Simulation summary

| Compound | Space group | Method | Reflectance (450 nm) [%] | Reflectance (550 nm) [%] | Reflectance (633 nm) [%] | Reflectance (650 nm) [%] |
|---|---|---|---|---|---|---|
| V$_8$Cr$_2$Ir | #12 | DFT-r2SCAN | 56 | 59 | 60 | 60 |
| Ta2Ru5Rh | Pbam | DFT-r2SCAN | 64 | 52 | 57 | 58 |
| Zr2CoAl3 | R-3m | DFT-r2SCAN | 49 | 50 | 52 | 53 |
| Sc$_3$Cu$_2$Ga$_2$ | #71 | DFT-r2SCAN | 39 | 51 | 57 | 58 |
| CrMnCoGe | #216 | DFT-r2SCAN | 46 | 53 | 46 | 46 |
| Sc$_2$ZrCu$_9$ | #166 | DFT-r2SCAN | 46 | 58 | 61 | 62 |
| BaY$_5$Ag$_6$ | #65 | DFT-r2SCAN | 38 | 37 | 47 | 49 |
| MgNiSn | F-43m | DFT-r2SCAN | 40 | 50 | 61 | 62 |